Simulation summary

We ran PET-OMAD-S (machine-learned potential) on In3AlP2 [Ibam] and found that its volume is 23.0 Å³ per atom.